Calculated properties

Formula; Space group; Method; Result; measured
Sn8C7Ge; P3m1; DFT-LDA; volume per atom 17.1 A^3/atom; -
B2 AlRu; Pm-3m; DFT (PBEsol); compression modulus 219 GPa; bulk modulus 208 GPa